Calculated properties

freestanding HfO2 membrane with (100) faces and 8 cation layers, derived from the tetragonal P42/nmc polymorph, indexed with a = 3.6 Å, b = 3.6 Å, c = 5.2 Å, clean slab biaxially strained by +3% by r²SCAN+rVV10 (remark: not checked against measurements) → normal stress along the film's 5.31 Å in-plane cell edge for bulk material under identical strain (compression negative) 8.50 GPa, in-plane normal stress of the equally strained bulk transverse to the 5.31 Å lattice vector (positive in tension) 7.07 GPa, magnitude of the in-plane shearing stress parallel to the cell's 5.31 Å side in a bulk crystal under identical strain 0.03 GPa